{"formula": "W2MoGe2Si4", "sg": "I4mm", "case": "neutral W_Mo defect, 36-atom host supercell", "xc": "DFT-r2SCAN", "mean outward shift of the defect site's first shell of neighbours [Å]": 0.002, "largest shift of a host atom [Å]": 0.004}
{"formula": "ordered Al2Ge0.5Si0.5O5", "sg": "Amm2", "case": "neutral Va_O defect (site 1 of 6), 48-atom host supercell", "xc": "DFT-HSE06", "mean outward shift of the defect site's first shell of neighbours [Å]": 0.017, "largest shift of a host atom [Å]": 0.242}
{"formula": "CrRh2Ni5", "sg": "Pbam", "case": "neutral Va_Ni defect (site 3 of 3), 32-atom host supercell", "xc": "DFT-r2SCAN", "mean outward shift of the defect site's first shell of neighbours [Å]": -0.029, "largest shift of a host atom [Å]": 0.115}
{"formula": "ordered Hf0.8Ti0.2S0.8Se1.2", "sg": "P3m1", "case": "neutral Va_S defect (site 1 of 4), 45-atom host supercell", "xc": "r²SCAN+D3(BJ)", "mean outward shift of the defect site's first shell of neighbours [Å]": 0.289, "largest shift of a host atom [Å]": 0.312}
{"formula": "ordered GaP0.6As0.4", "sg": "Imm2", "case": "neutral Va_Ga defect (next to 3 As and 1 P), 50-atom host supercell", "xc": "DFT-r2SCAN", "mean outward shift of the defect site's first shell of neighbours [Å]": -0.224, "largest shift of a host atom [Å]": 0.284}
{"formula": "Hf6RuGa2", "sg": "P-62m", "case": "neutral Hf_Ga defect, 27-atom host supercell", "xc": "DFT-r2SCAN", "mean outward shift of the defect site's first shell of neighbours [Å]": 0.043, "largest shift of a host atom [Å]": 0.098}
{"formula": "SrMg11Ni", "sg": "P-1", "case": "neutral Mg vacancy (next to 10 Mg), 26-atom cell", "xc": "DFT-r2SCAN", "mean outward shift of the defect site's first shell of neighbours [Å]": -0.041, "largest shift of a host atom [Å]": 0.236}
{"formula": "Sn3SiGe4", "sg": "Cm", "case": "neutral Ge vacancy (site 8 of 8), 48-atom cell", "xc": "DFT-r2SCAN", "remark": "doubtful: a label or description may not fit the structure that was computed", "mean outward shift of the defect site's first shell of neighbours [Å]": -0.493}
{"formula": "HgZn5Te6", "sg": "R3", "case": "neutral Zn_Te defect (site 2 of 4), 24-atom host supercell", "xc": "DFT-r2SCAN", "mean outward shift of the defect site's first shell of neighbours [Å]": -0.073, "largest shift of a host atom [Å]": 0.094}
{"formula": "CuFeBr2I2", "sg": "C2", "case": "neutral Cu vacancy, 30-atom cell", "xc": "DFT-PBEsol", "remark": "not the ground state", "mean outward shift of the defect site's first shell of neighbours [Å]": 0.013, "largest shift of a host atom [Å]": 0.127}
{"formula": "Ba3ScTa2O9", "sg": "P-3m1", "case": "neutral Va_Ta defect, 30-atom host supercell", "xc": "DFT-r2SCAN", "mean outward shift of the defect site's first shell of neighbours [Å]": 0.187, "largest shift of a host atom [Å]": 0.241}
{"formula": "NbRu3Si2", "sg": "P4/mmm", "case": "neutral Ru_Si defect, 24-atom host supercell", "xc": "DFT-r2SCAN", "mean outward shift of the defect site's first shell of neighbours [Å]": 0.055, "largest shift of a host atom [Å]": 0.107}
{"formula": "ordered GaTe0.125Se0.625S0.25", "sg": "P3m1", "case": "neutral S_Ga defect (site 7 of 8), 48-atom host supercell", "xc": "r²SCAN+D3(BJ)", "mean outward shift of the defect site's first shell of neighbours [Å]": 0.194, "largest shift of a host atom [Å]": 0.469}
{"formula": "ordered In0.8Ga0.2As0.6Sb0.4", "sg": "Cm", "case": "neutral Va_In defect (site 4 of 4), 30-atom host supercell", "xc": "DFT-r2SCAN", "mean outward shift of the defect site's first shell of neighbours [Å]": -0.315, "largest shift of a host atom [Å]": 0.434}
{"formula": "Y3Cu9Al2", "sg": "C2/m", "case": "neutral Al-on-Cu antisite (10-fold site), 28-atom cell", "xc": "DFT-r2SCAN", "mean outward shift of the defect site's first shell of neighbours [Å]": 0.038, "largest shift of a host atom [Å]": 0.118}
{"formula": "NbTi3O8", "sg": "Pmm2", "case": "neutral Va_Ti defect (site 2 of 3), 24-atom host supercell", "xc": "DFT-r2SCAN", "mean outward shift of the defect site's first shell of neighbours [Å]": 0.164, "largest shift of a host atom [Å]": 0.475}
{"formula": "ordered Hf0.25Zr0.25Ti0.5Si2", "sg": "Pmm2", "case": "neutral Va_Ti defect (site 1 of 2), 48-atom host supercell", "xc": "DFT-r2SCAN", "mean outward shift of the defect site's first shell of neighbours [Å]": -0.091, "largest shift of a host atom [Å]": 0.128}
{"formula": "Cd3SSe2", "sg": "P3m1", "case": "neutral Se vacancy (site 3 of 4), 36-atom cell", "xc": "DFT-r2SCAN", "mean outward shift of the defect site's first shell of neighbours [Å]": -0.480, "largest shift of a host atom [Å]": 0.758}
{"formula": "In3Au4Sb3Bi2", "sg": "Cm", "case": "neutral Sb_In defect (site 1 of 3), 36-atom host supercell", "xc": "DFT-PBEsol", "mean outward shift of the defect site's first shell of neighbours [Å]": 0.023, "largest shift of a host atom [Å]": 0.060}
{"formula": "Ga2Al5As7", "sg": "Cm", "case": "neutral Al vacancy (site 2 of 5), 42-atom cell", "xc": "DFT-r2SCAN", "mean outward shift of the defect site's first shell of neighbours [Å]": -0.121, "largest shift of a host atom [Å]": 0.172}
{"formula": "ScPtPd2", "sg": "P4/mmm", "case": "neutral Pd_Sc defect, 32-atom host supercell", "xc": "DFT-r2SCAN", "mean outward shift of the defect site's first shell of neighbours [Å]": -0.015, "largest shift of a host atom [Å]": 0.015}
{"formula": "TiMnRhSn", "sg": "F-43m", "case": "neutral Va_Ti defect, 32-atom host supercell", "xc": "DFT-PBEsol", "mean outward shift of the defect site's first shell of neighbours [Å]": 0.008, "largest shift of a host atom [Å]": 0.044}
{"formula": "TiClI2", "sg": "Cmcm", "case": "neutral Va_I defect, 32-atom host supercell", "xc": "r²SCAN+D3(BJ)", "mean outward shift of the defect site's first shell of neighbours [Å]": 0.308, "largest shift of a host atom [Å]": 0.546}
{"formula": "YCu3Ga2", "sg": "P63/mmc", "case": "neutral Cu vacancy (12-fold site), 36-atom cell", "xc": "DFT-r2SCAN", "mean outward shift of the defect site's first shell of neighbours [Å]": -0.011, "largest shift of a host atom [Å]": 0.070}
{"formula": "SrLaAuIn", "sg": "F-43m", "case": "neutral Va_Sr defect, 32-atom host supercell", "xc": "DFT-r2SCAN", "mean outward shift of the defect site's first shell of neighbours [Å]": 0.041, "largest shift of a host atom [Å]": 0.189}
{"formula": "Sc2ZrZn", "sg": "P4/mmm", "case": "neutral Sc_Zr defect, 32-atom host supercell", "xc": "DFT-r2SCAN", "mean outward shift of the defect site's first shell of neighbours [Å]": 0.033, "largest shift of a host atom [Å]": 0.040}
{"formula": "MgCdS2", "sg": "P3m1", "case": "neutral Cd-on-Mg antisite (site 2 of 2), 32-atom cell", "xc": "DFT-r2SCAN", "mean outward shift of the defect site's first shell of neighbours [Å]": 0.080, "largest shift of a host atom [Å]": 0.101}
{"formula": "Nb4Co5Sb5", "sg": "I-4", "case": "neutral Va_Sb defect (4-fold site), 28-atom host supercell", "xc": "DFT-r2SCAN", "mean outward shift of the defect site's first shell of neighbours [Å]": -0.004, "largest shift of a host atom [Å]": 0.058}
{"formula": "ordered In0.75Ga0.25P0.75Sb0.25", "sg": "Amm2", "case": "neutral Va_P defect (next to 1 Ga and 3 In), 32-atom host supercell", "xc": "DFT-r2SCAN", "mean outward shift of the defect site's first shell of neighbours [Å]": -0.144, "largest shift of a host atom [Å]": 0.641}
{"formula": "Ti2Nb3Ta2C7", "sg": "Cm", "case": "neutral Va_C defect (site 3 of 7), 42-atom host supercell", "xc": "DFT-r2SCAN", "mean outward shift of the defect site's first shell of neighbours [Å]": 0.108, "largest shift of a host atom [Å]": 0.135}
{"formula": "Fe2NiGa", "sg": "F-43m", "case": "neutral Fe vacancy (next to 4 Fe and 4 Ni), 32-atom cell", "xc": "DFT-PBEsol", "mean outward shift of the defect site's first shell of neighbours [Å]": -0.017, "largest shift of a host atom [Å]": 0.027}
{"formula": "RhCoNi4Al6", "sg": "Pmm2", "case": "neutral Co_Al defect (next to 6 Al, 2 Co, 4 Ni and 2 Rh), 24-atom host supercell", "xc": "DFT-r2SCAN", "mean outward shift of the defect site's first shell of neighbours [Å]": -0.004, "largest shift of a host atom [Å]": 0.052}